Simulation summary

Ru₂Rb₃Cl₉ (P6₃/mmc) / r2SCAN+rVV10 shifted to the HSE06 gap / refractive index extrapolated to infinite wavelength 2.02 / high-frequency dielectric constant ε_∞ 4.09 / refractive index n (λ = 589 nm) 1.80 / optical birefringence (λ → ∞) 0.266 / 589 nm birefringence 0.219 / threshold energy for direct absorption of 1 per micrometer 1.84 eV
InBa₃S₄Cl (I4/mcm) / r2SCAN+rVV10 shifted to the HSE06 gap / refractive index extrapolated to infinite wavelength 2.17 / high-frequency dielectric constant ε_∞ 4.71 / refractive index n (λ = 589 nm) 2.25 / optical birefringence (λ → ∞) 0.041 / 589 nm birefringence 0.050 / Abbe no. 20
RuCuLiF₆ (Pc) / r2SCAN shifted to the HSE06 gap / refractive index extrapolated to infinite wavelength 2.02 / high-frequency dielectric constant ε_∞ 4.10 / refractive index n (λ = 589 nm) 2.93 / optical birefringence (λ → ∞) 0.286 / 589 nm birefringence 0.939 / threshold energy for direct absorption of 1 per micrometer 2.17 eV
TlPuSiS4 (P-1) / r2SCAN+rVV10 shifted to the HSE06 gap / refractive index extrapolated to infinite wavelength 2.29 / high-frequency dielectric constant ε_∞ 5.23 / refractive index n (λ = 589 nm) 2.37 / optical birefringence (λ → ∞) 0.063 / 589 nm birefringence 0.076 / Abbe no. 16
C16H15ClN2O6 (P-1) / r2SCAN+rVV10 shifted to the HSE06 gap / refractive index extrapolated to infinite wavelength 1.79 / high-frequency dielectric constant ε_∞ 3.21 / refractive index n (λ = 589 nm) 1.85 / optical birefringence (λ → ∞) 0.439 / 589 nm birefringence 0.499 / threshold energy for direct absorption of 1 per micrometer 3.24 eV
C26H30N4O9 (C2) / r2SCAN+rVV10 shifted to the HSE06 gap / refractive index extrapolated to infinite wavelength 1.71 / high-frequency dielectric constant ε_∞ 2.93 / refractive index n (λ = 589 nm) 1.76 / optical birefringence (λ → ∞) 0.173 / 589 nm birefringence 0.218 / Abbe no. 20
SmAg(C2O4)(SO4)·2H2O (P21/c) / r2SCAN+rVV10 shifted to the HSE06 gap / refractive index extrapolated to infinite wavelength 1.70 / high-frequency dielectric constant ε_∞ 2.90 / refractive index n (λ = 589 nm) 1.72 / optical birefringence (λ → ∞) 0.051 / 589 nm birefringence 0.057 / Abbe no. 48
CsNaWS4 (P21/m) / r2SCAN+rVV10 shifted to the HSE06 gap / refractive index extrapolated to infinite wavelength 2.23 / high-frequency dielectric constant ε_∞ 4.97 / refractive index n (λ = 589 nm) 2.42 / optical birefringence (λ → ∞) 0.017 / 589 nm birefringence 0.047 / Abbe no. 7.1
Ag₂TlLiBr₆ (R3) / r2SCAN+rVV10 shifted to the HSE06 gap / refractive index extrapolated to infinite wavelength 2.29 / high-frequency dielectric constant ε_∞ 5.26 / refractive index n (λ = 589 nm) 2.51 / optical birefringence (λ → ∞) 0.003 / 589 nm birefringence 0.096 / threshold energy for direct absorption of 1 per micrometer 1.71 eV
AuKH₂ (Pnma) / r2SCAN shifted to the HSE06 gap / refractive index extrapolated to infinite wavelength 1.97 / high-frequency dielectric constant ε_∞ 3.89 / refractive index n (λ = 589 nm) 2.08 / optical birefringence (λ → ∞) 0.136 / 589 nm birefringence 0.231 / Abbe no. 11
BiSiTe₃ (R-3) / r2SCAN+rVV10 shifted to the HSE06 gap / refractive index extrapolated to infinite wavelength 3.72 / high-frequency dielectric constant ε_∞ 13.9 / refractive index n (λ = 589 nm) 5.30 / optical birefringence (λ → ∞) 0.281 / 589 nm birefringence 0.899 / threshold energy for direct absorption of 1 per micrometer 1.57 eV
NiCa₆N₅ (P6₃/mcm) / r2SCAN shifted to the HSE06 gap / refractive index extrapolated to infinite wavelength 2.45 / high-frequency dielectric constant ε_∞ 6.03 / refractive index n (λ = 589 nm) 2.82 / optical birefringence (λ → ∞) 0.399 / 589 nm birefringence 1.250 / threshold energy for direct absorption of 1 per micrometer 1.49 eV
Ca₂SrH₆ (Immm) / r2SCAN shifted to the HSE06 gap / refractive index extrapolated to infinite wavelength 1.84 / high-frequency dielectric constant ε_∞ 3.40 / refractive index n (λ = 589 nm) 1.91 / optical birefringence (λ → ∞) 0.002 / 589 nm birefringence 0.003 / threshold energy for direct absorption of 1 per micrometer 4.03 eV
elpasolite ScKRb₂F₆ (Fm-3m) / r2SCAN shifted to the HSE06 gap / refractive index extrapolated to infinite wavelength 1.44 / high-frequency dielectric constant ε_∞ 2.06 / refractive index n (λ = 589 nm) 1.44 / Abbe no. 89 / threshold energy for direct absorption of 1 per micrometer 8.88 eV / computed excess of the optical onset over the energy gap 0.20 eV
LiYHfS4 (Imma) / r2SCAN shifted to the HSE06 gap / refractive index extrapolated to infinite wavelength 2.39 / high-frequency dielectric constant ε_∞ 5.72 / refractive index n (λ = 589 nm) 2.58 / optical birefringence (λ → ∞) 0.106 / 589 nm birefringence 0.185 / threshold energy for direct absorption of 1 per micrometer 2.54 eV
RaTiF6 (R-3m) / r2SCAN shifted to the HSE06 gap / refractive index extrapolated to infinite wavelength 1.59 / high-frequency dielectric constant ε_∞ 2.53 / refractive index n (λ = 589 nm) 1.61 / optical birefringence (λ → ∞) 0.027 / 589 nm birefringence 0.027 / Abbe no. 58
Ba2Fe2P2N (C2/m) / r2SCAN shifted to the HSE06 gap / refractive index extrapolated to infinite wavelength 3.46 / high-frequency dielectric constant ε_∞ 12.0 / refractive index n (λ = 589 nm) 3.80 / optical birefringence (λ → ∞) 0.551 / 589 nm birefringence 1.242 / threshold energy for direct absorption of 1 per micrometer 1.32 eV
MgCe₂Cs₂Se₆ (C2/m) / r2SCAN+rVV10 shifted to the HSE06 gap / refractive index extrapolated to infinite wavelength 2.38 / high-frequency dielectric constant ε_∞ 5.68 / refractive index n (λ = 589 nm) 2.92 / optical birefringence (λ → ∞) 0.258 / 589 nm birefringence 0.683 / threshold energy for direct absorption of 1 per micrometer 2.17 eV
NpKRbBr₆ (P-31c) / r2SCAN+rVV10 shifted to the HSE06 gap / refractive index extrapolated to infinite wavelength 1.71 / high-frequency dielectric constant ε_∞ 2.93 / refractive index n (λ = 589 nm) 1.75 / optical birefringence (λ → ∞) 0.006 / 589 nm birefringence 0.005 / Abbe no. 22
KSr2NpO5 (Immm) / r2SCAN shifted to the HSE06 gap / refractive index extrapolated to infinite wavelength 1.82 / high-frequency dielectric constant ε_∞ 3.32 / refractive index n (λ = 589 nm) 1.85 / optical birefringence (λ → ∞) 0.076 / 589 nm birefringence 0.080 / Abbe no. 37
palmierite (lead potassium sulfate) / r2SCAN shifted to the HSE06 gap / refractive index extrapolated to infinite wavelength 1.71 / high-frequency dielectric constant ε_∞ 2.94 / refractive index n (λ = 589 nm) 1.73 / optical birefringence (λ → ∞) 0.003 / 589 nm birefringence 0.005 / Abbe no. 54; vs measured: refractive index = 1.712 (palmierite, at 589 nm)
niobium oxide trichloride (NbOCl₃) (P-42₁m) / r2SCAN+rVV10 shifted to the HSE06 gap / refractive index extrapolated to infinite wavelength 2.07 / high-frequency dielectric constant ε_∞ 4.29 / refractive index n (λ = 589 nm) 2.16 / optical birefringence (λ → ∞) 0.061 / 589 nm birefringence 0.079 / Abbe no. 16
Rb2ReOCl5 (I4mm) / r2SCAN+rVV10 shifted to the HSE06 gap / refractive index extrapolated to infinite wavelength 1.82 / high-frequency dielectric constant ε_∞ 3.32 / refractive index n (λ = 589 nm) 1.87 / optical birefringence (λ → ∞) 0.057 / 589 nm birefringence 0.071 / threshold energy for direct absorption of 1 per micrometer 3.96 eV
NpCsF₆ (R-3) / r2SCAN shifted to the HSE06 gap / refractive index extrapolated to infinite wavelength 1.54 / high-frequency dielectric constant ε_∞ 2.36 / refractive index n (λ = 589 nm) 1.55 / optical birefringence (λ → ∞) 0.022 / 589 nm birefringence 0.023 / Abbe no. 57